DFT results

DFT (PBEsol) gives Ti-doped antipolar orthorhombic Pbca HfO2 with 6.25% of the cation sites occupied by Ti (film constrained in plane to the (111) net of the polar phase, biaxially strained by +1%, own lowest-energy orientation, alloy modeled by one Hf30Ti2O64 SQS) (remark: not checked against measurements) an energy relative to the polar o-phase (Pca2_1) film of -7.1 meV per formula unit. HSE06 on r2SCAN+rVV10 geometries gives the antipolar Pbca phase of Hf0.5Zr0.5O2 with Y substituted on 6.25% of the cation sites and 1.56% of the O sites vacant for charge compensation (film constrained in plane to the (001) net of the polar phase, biaxially strained by -1%, own lowest-energy orientation, alloy modeled by one Hf15Zr15Y2O63 SQS) (remark: not checked against measurements) an energy relative to the polar o-phase (Pca2_1) film of -12.6 meV per formula unit. HSE06 on r2SCAN+rVV10 geometries gives charge-compensated Gd-doped tetragonal ZrO2 (P42/nmc) with Gd on 6.25% of cation sites and vacancies on 1.56% of O sites (film constrained in plane to the (111) net of the polar phase, biaxially strained by 0%, own lowest-energy orientation, alloy modeled by one Zr30Gd2O63 SQS) (remark: the same calculation in r2SCAN+rVV10 missed its lab check) an energy relative to the polar o-phase (Pca2_1) film of 7.6 meV per formula unit. DFT (PBEsol) predicts that HfO2:Mg (3.12 cat%) in the monoclinic P21/c phase with compensating V_O on 1.56% of sites (film constrained in plane to the (111) net of the polar phase, biaxially strained by -2%, own lowest-energy orientation, alloy modeled by one Hf31MgO63 SQS) (remark: not checked against measurements; the monoclinic phase is strongly distorted) has an energy relative to the polar o-phase (Pca2_1) film of 2.5 meV per formula unit. DFT (PBEsol) gives polar orthorhombic (Pca21) HfO2 (clamped to the polar phase's (111) plane at +2% biaxial strain, in its own lowest orientation) (remark: not checked against measurements) an energy relative to the polar o-phase (Pca2_1) film of 0.0 meV per formula unit. DFT (PBEsol) predicts that polar Pca2₁ HfO2 containing Ba on 3.12% of cation sites together with compensating O-site vacancies on 1.56% of O sites (film constrained in plane to the (001) net of the polar phase, biaxially strained by +1%, own lowest-energy orientation, alloy modeled by one Hf31BaO63 SQS) (remark: not checked against measurements) has an energy relative to the polar o-phase (Pca2_1) film of -5.5 meV per formula unit. DFT (PBEsol) gives orthorhombic Pca2₁ Hf0.5Zr0.5O2 (film constrained in plane to the (001) net of the polar phase, biaxially strained by -1%, own lowest-energy orientation, alloy modeled by one Hf16Zr16O64 SQS) (remark: not checked against measurements) an energy relative to the polar o-phase (Pca2_1) film of 0.0 meV per formula unit. DFT (LDA) gives charge-compensated Sr-doped tetragonal ZrO2 (P42/nmc) with Sr on 3.12% of cation sites and vacancies on 1.56% of O sites (film constrained in plane to the (111) net of the polar phase, biaxially strained by +2%, own lowest-energy orientation, alloy modeled by one Zr31SrO63 SQS) (remark: the same calculation in r2SCAN+rVV10 missed its lab check; the tetragonal cell is distorted, and is tetragonal only on average) an energy relative to the polar o-phase (Pca2_1) film of -7.4 meV per formula unit. DFT (r2SCAN) predicts that monoclinic (P21/c) Hf0.5Zr0.5O2 with Gd on 6.25% of the cation sites and compensating vacancies on 1.56% of the O sites (clamped to the polar phase's (111) plane at +3% biaxial strain, in its own lowest orientation, one quasi-random Hf15Zr15Gd2O63 cell) (remark: not checked against measurements) has an energy relative to the polar o-phase (Pca2_1) film of -39.0 meV per formula unit. DFT (LDA) gives tetragonal P42/nmc Hf0.5Zr0.5O2 with Ti substituting 6.25% of the cations (film constrained in plane to the (111) net of the polar phase, biaxially strained by -2%, own lowest-energy orientation, alloy modeled by one Hf15Zr15Ti2O64 SQS) (remark: the same calculation in r2SCAN+rVV10 missed its lab check; the tetragonal cell is distorted, and is tetragonal only on average) an energy relative to the polar o-phase (Pca2_1) film of 3.9 meV per formula unit. DFT (LDA) gives polar Pca2₁ Hf0.5Zr0.5O2 containing Ga on 6.25% of cation sites together with compensating O-site vacancies on 1.56% of O sites (film constrained in plane to the (001) net of the polar phase, biaxially strained by -1%, own lowest-energy orientation, alloy modeled by one Hf15Zr15Ga2O63 SQS) (remark: not checked against measurements) an energy relative to the polar o-phase (Pca2_1) film of 0.0 meV per formula unit. DFT (r2SCAN) gives polar Pca2₁ ZrO2 containing Ba on 3.12% of cation sites together with compensating O-site vacancies on 1.56% of O sites (film constrained in plane to the (111) net of the polar phase, biaxially strained by +1%, own lowest-energy orientation, alloy modeled by one Zr31BaO63 SQS) (remark: not checked against measurements) an energy relative to the polar o-phase (Pca2_1) film of 0.0 meV per formula unit. HSE06 on r2SCAN+rVV10 geometries gives Si-doped antipolar orthorhombic Pbca HfO2 with 6.25% of the cation sites occupied by Si (film constrained in plane to the (111) net of the polar phase, biaxially strained by -1%, own lowest-energy orientation, alloy modeled by one Hf30Si2O64 SQS) (remark: not checked against measurements) an energy relative to the polar o-phase (Pca2_1) film of 20.9 meV per formula unit. DFT (LDA) gives the antipolar Pbca phase of ZrO2 with Ca substituted on 3.12% of the cation sites and 1.56% of the O sites vacant for charge compensation (film constrained in plane to the (001) net of the polar phase, biaxially strained by -2%, own lowest-energy orientation, alloy modeled by one Zr31CaO63 SQS) (remark: not checked against measurements) an energy relative to the polar o-phase (Pca2_1) film of -42.4 meV per formula unit. DFT (r2SCAN) gives tetragonal (P42/nmc) ZrO2 with Mg on 3.12% of the cation sites and compensating vacancies on 1.56% of the O sites (clamped to the polar phase's (001) plane at 0% biaxial strain, in its own lowest orientation, one quasi-random Zr31MgO63 cell) (remark: the same calculation in r2SCAN+rVV10 missed its lab check) an energy relative to the polar o-phase (Pca2_1) film of 25.7 meV per formula unit. DFT (LDA) gives HfO2 in the orthorhombic Pbcn structure with 6.25% Ce substitution on the cation sublattice (film constrained in plane to the (001) net of the polar phase, biaxially strained by -2%, own lowest-energy orientation, alloy modeled by one Hf30Ce2O64 SQS) (remark: not checked against measurements) an energy relative to the polar o-phase (Pca2_1) film of 85.5 meV per formula unit.